Formula & Symmetry & Functional & Formation energy [eV per atom] \\
\hline
MgCoGa2 & #14 & r2SCAN & -0.22 \\
NiCuZn2 & Fm-3m & r2SCAN & -0.17 \\
TlGaSe2 & #140 & r²SCAN+rVV10 & -0.67 \\
Gd3TiO6 & #206 & r2SCAN & -3.51 \\
Pd2AuGe & #62 & r2SCAN & -0.28 \\
ThAs3N & P21/m & r²SCAN+rVV10 & -0.86 \\
Cu2S3 & #164 & r2SCAN & -0.11 \\
Cd4ZnTe5 & #82 & r²SCAN+rVV10 & -0.52 \\